First-principles data

IrCo2Ni3Si6 (space group Pmm2), Va(Ni)^× defect (site 1 of 3), 48-atom supercell, elemental reference states | r2SCAN+rVV10 (remark: doubtful: it includes the strain energy of another functional's geometry) | defect formation energy: 1.4 eV
V2Pt9Ag (space group P4/mmm), neutral Ag-on-Pt antisite (site 3 of 4), 24-atom cell, from the pure elements | mBEEF (remark: doubtful: it includes the strain energy of another functional's geometry) | defect formation energy: 1.2 eV
ordered ZnS0.25Se0.5Te0.25 (space group I-4), Se(S)^× defect, 32-atom supercell, elemental reference states | SCAN+rVV10 (remark: doubtful: it includes the strain energy of another functional's geometry) | defect formation energy: 0.3 eV
GaB2As2Sb (space group Cm), F(i)^× defect, 30-atom supercell, elemental reference states | N12 (remark: doubtful: it includes the strain energy of another functional's geometry) | defect formation energy: -2.4 eV
Pd13Tl9 (space group P-3m1), Pd(i)^× defect, Tl-rich limit, 44-atom supercell | BEEF-vdW (remark: doubtful: it includes the strain energy of another functional's geometry) | defect formation energy: 1.6 eV
Y3Ru3Ga8 (space group C2/m), Ga(Ru)^× defect (6-fold site), 28-atom supercell, elemental reference states | r²SCAN | defect formation energy: 0.3 eV
ordered In0.75Ga0.25Se (space group P1), In(Ga)^× defect (site 1 of 2), 32-atom supercell, elemental reference states | PET-OMat-S+D3(BJ) (machine-learned potential) | defect formation energy: 0.1 eV
Ta3CSe3, Se(C)^× defect in a sheet, 28-atom supercell, elemental reference states | PET-MAD-S 1.6 (machine-learned potential) | defect formation energy: 1.9 eV
Zr2TiSn2Se10 (space group C2/m), Va(Se)^× defect (next to 1 Ti and 2 Zr), 30-atom supercell, elemental reference states | r2SCAN+rVV10 (remark: doubtful: it includes the strain energy of another functional's geometry) | defect formation energy: 2.8 eV
TaRhCuGa (space group F-43m), Va(Ta)^× defect, 32-atom supercell, elemental reference states | MACE-MPA-0 (machine-learned potential) | defect formation energy: -0.6 eV
YScAlInN4 (space group P2/m), Va(Sc)^× defect, 32-atom supercell, elemental reference states | HSE06 (remark: doubtful: it includes the strain energy of another functional's geometry) | defect formation energy: 9.9 eV
Nb3Mo3Al2C4 (space group P3m1), Al(i)^× defect, 48-atom supercell, elemental reference states | optB88-vdW (remark: doubtful: it includes the strain energy of another functional's geometry) | defect formation energy: 2.4 eV
Ga2TeSe (space group P-1), neutral Se-on-Ga antisite (site 4 of 4), 32-atom cell, from the pure elements | LDA (remark: doubtful: it includes the strain energy of another functional's geometry) | defect formation energy: 1.7 eV
CaPt4Ag (space group F-43m), Ag(Pt)^× defect, 24-atom supercell, elemental reference states | HSE06 (remark: doubtful: it includes the strain energy of another functional's geometry) | defect formation energy: 0.9 eV
NaIrS2 (space group P-3m1), neutral Ir vacancy, 36-atom cell, from the pure elements | vdW-DF (remark: doubtful: it includes the strain energy of another functional's geometry) | defect formation energy: 1.8 eV
Ni4AuS8 (space group F-43m), Ni(S)^× defect (4-fold site), 26-atom supercell, elemental reference states | HSE06 (remark: doubtful: it includes the strain energy of another functional's geometry) | defect formation energy: 1.2 eV
K4OBr2 (space group I4/mmm), neutral K vacancy (14-fold site), 35-atom cell, from the pure elements | r²SCAN | defect formation energy: 2.1 eV
Ca6GeO8 (space group Fm-3m), Va(Ca)^× defect, 30-atom supercell, elemental reference states | PBEsol | defect formation energy: 8.6 eV
MgYPd2 (space group P4/mmm), neutral Mg vacancy, 32-atom cell, from the pure elements | r²SCAN | defect formation energy: 2.0 eV
Ce2NiGa10 (space group I4/mmm), neutral Ga vacancy (site 2 of 4), 26-atom cell, from the pure elements | BEEF-vdW (remark: doubtful: it includes the strain energy of another functional's geometry) | defect formation energy: -0.6 eV
Co3Ni5 (space group P2/m), Co(Ni)^× defect (site 1 of 3), Ni-rich limit, 32-atom supercell | PBEsol | defect formation energy: 0.0 eV
FrK2NbO4 (space group I-42m), Va(Fr)^× defect, 32-atom supercell, elemental reference states | optPBE-vdW (remark: doubtful: it includes the strain energy of another functional's geometry) | defect formation energy: 4.2 eV
Pd5HgP (space group P4/mmm), Va(Pd)^× defect (12-fold site), 28-atom supercell, elemental reference states | optB88-vdW (remark: doubtful: it includes the strain energy of another functional's geometry) | defect formation energy: 0.7 eV
Al6BP7 (space group R3m), Va(Al)^× defect (site 5 of 6), 56-atom supercell, elemental reference states | HSE06 (remark: doubtful: it includes the strain energy of another functional's geometry) | defect formation energy: 5.5 eV